DFT results

crystal	symmetry	functional	static dielectric constant κ
ZrGeO4	Cmmm	LDA	23.0